First-principles data

Crystal	Space group	Case	experimental value	Theory	Remark	Result
ordered SrHf0.5Zr0.5O3	R3m	-	-	DFT-PBE	-	V/N 14 Å^3/atom
YNi2P2	I4/mmm	(100) surface, 3.8 Å film	-	DFT-PBE	doubtful: it includes the strain energy of another functional's geometry	surface energy 1.6 J m-2
ScVMnCo	P4mm	(110) surface, 8.3 Å film	-	AM05	doubtful	E_vac − E_F 3.5 eV
zincblende Si0.5Ge0.5	-	neutral germanium interstitial, 32-atom host supercell	Si0.5Ge0.5 (alloy, amorphous): optical gap 1.43 eV (film, hydrogenated a-Si,Ge:H, about 50 at.% Ge, magnetron sputtered, Tauc plot)	DFT-r2SCAN	-	theoretical largest energy gap near the Fermi level 0.822 eV; theoretical HOMO-LUMO energy gap ΔE_HL 0.000 eV
thortveitite-type In2Si2O7	-	-	-	DFT-PBEsol	-	mean In–neighbor distance (6 nearest neighbors) 2.175 Å
RuCoGa2	P4/mmm	-	-	DFT-PBEsol	-	total density of states (TDOS) at E_F 0.534 states/eV per atom; mean magnitude of the group velocity on the Fermi surface 3.762 10⁵ m/s
ordered Sn0.25Si0.75	Pmma	neutral tin interstitial, 32-atom supercell, Si-rich conditions	-	DFT-PBEsol	doubtful: it includes the strain energy of another functional's geometry	defect formation energy 1.3 eV
gamma-TiCu	P4/nmm	(100) surface, 6.2 Å film	-	DFT-PBE	-	surface energy 2.0 J m-2
BaSrInTaO6	I4/mmm	-	-	MACE-MPA-0 (machine-learned potential)	-	isotropic shear modulus μ (Hill approximation) 73.73 GPa; Hill Young's modulus E_H 188.6 GPa; highest phonon frequency at q = 0 for the cell used in the calculation 791.9 cm⁻¹
ordered Rb0.5K0.5Al0.25Ga0.75H4	Fmmm	-	-	DFT-PBEsol	-	mean Ga–neighbor distance (6 nearest neighbors) 1.797 Å
ordered InAs0.5Sb0.5	P-4m2	tellurium at the arsenic position, 1 of 8 replaced	-	DFT-PBE	-	substitution energy E_sub 0.0 eV
PtCo3	Cmmm	-	-	DFT-PBEsol	-	V/N 12 Å^3/atom